Calculated properties

MgCd3S4 in P3m1, Be substituting for Mg, 1 in 4 | r²SCAN | substitution energy: 1.65 eV
orthorhombic HfCoSi in Pnma, cadmium substituting for hafnium (Cd_Hf), substituted fraction x = 1/8 | vdW-DF-C09 (remark: doubtful: it includes the strain energy of another functional's geometry) | substitution energy: 2.58 eV
CrCo5As in P4/mmm, Rh substituting for Co (12-fold site), 1 in 20 | WC (remark: doubtful: it includes the strain energy of another functional's geometry) | substitution energy: 0.12 eV
Al3P2As in P21, Si substituting for P (site 2 of 2), 1 in 16 | SOGGA11 (remark: doubtful: it includes the strain energy of another functional's geometry) | substitution energy: 2.46 eV
TiRuAl2 in F-43m, Zr substituting for Ti, 1 in 16 | WC (remark: doubtful: it includes the strain energy of another functional's geometry) | substitution energy: 0.28 eV
triclinic BaNi3Ga2 in P-1, strontium substituting for barium (Sr_Ba), substituted fraction x = 1/4 | PET-MAD-S 1.6 (machine-learned potential) | substitution energy: 0.00 eV
cubic perovskite BaNbO3 in Pm-3m, lanthanum substituting for niobium (La_Nb), substituted fraction x = 1/7 | r²SCAN+D3(BJ)-ATM+SOC (remark: doubtful: it includes the strain energy of another functional's geometry) | substitution energy: -0.68 eV
LaRh6Se8 in R-3, N substituting for Se (3-fold site), 1 in 16 | MACE-MPA-0 (machine-learned potential) | substitution energy: 1.22 eV
D019 Ti3Sn, bismuth substituting for tin (Bi_Sn), substituted fraction x = 1/6 | HSE (remark: doubtful: it includes the strain energy of another functional's geometry) | substitution energy: 0.78 eV
rhombohedral Sr3ZnN in R-3m, aluminum substituting for zinc (Al_Zn), substituted fraction x = 1/7 | r²SCAN+rVV10 | substitution energy: -0.19 eV
B20 NiSi in P213, palladium substituting for silicon (Pd_Si), substituted fraction x = 1/16 | HSE | substitution energy: -1.96 eV
tetragonal FePt3 in P4/mmm, gold substituting for iron (Au_Fe), substituted fraction x = 1/8 | SevenNet-l3i5 (machine-learned potential) | substitution energy: 2.37 eV
orthorhombic SrNiAl2 in Cmcm, thallium substituting for aluminum (Tl_Al), substituted fraction x = 1/16 | r²SCAN | substitution energy: 0.73 eV
CdZn5Se6 in C222, Ga substituting for Zn (site 1 of 3), 1 in 10 | LDA (remark: doubtful: it includes the strain energy of another functional's geometry) | substitution energy: 1.15 eV
BaCu2Al3 in Cmcm, Zn substituting for Cu, 1 in 8 | MACE-MPA-0 (machine-learned potential) | substitution energy: 0.33 eV
PtCoO2 in R-3m, F substituting for O, 1 in 14 | N12 (remark: doubtful: it includes the strain energy of another functional's geometry) | substitution energy: 0.71 eV
wurtz-stannite Cu2FeSiS4, indium substituting for silicon (In_Si), substituted fraction x = 1/4 | SOGGA11 (remark: doubtful: it includes the strain energy of another functional's geometry) | substitution energy: 0.51 eV
orthorhombic MgW2O6 in Pmn21, lithium substituting for magnesium (Li_Mg), substituted fraction x = 1/4 | r²SCAN | substitution energy: -0.21 eV
orthorhombic Pd8In2Bi in Cmmm, tin substituting for indium (Sn_In), substituted fraction x = 1/6 | BEEF-vdW (remark: doubtful: it includes the strain energy of another functional's geometry) | substitution energy: -0.19 eV
tetragonal Ba2AgZn7 in P-4m2, aluminum substituting for zinc (Al_Zn) (site 3 of 5), substituted fraction x = 1/28 | r²SCAN+D4 (remark: doubtful: it includes the strain energy of another functional's geometry) | substitution energy: -0.16 eV
Cd4S3Se in Pmn21, Ga substituting for Cd (site 1 of 3), 1 in 16 | HSE (remark: doubtful: it includes the strain energy of another functional's geometry) | substitution energy: 1.18 eV
Rh2NiSn in Fm-3m, Cu substituting for Ni, 1 in 8 | GGA-PBEsol | substitution energy: -0.40 eV
monoclinic Ti8Co2PdSb4 in C2, tantalum substituting for titanium (Ta_Ti), substituted fraction x = 1/16 | vdW-DF3-opt2 (remark: doubtful: it includes the strain energy of another functional's geometry) | substitution energy: 0.66 eV
monoclinic Ag3SiF7 in Cm, antimony substituting for silicon (Sb_Si), substituted fraction x = 1/4 | optPBE-vdW (remark: doubtful: it includes the strain energy of another functional's geometry) | substitution energy: 4.90 eV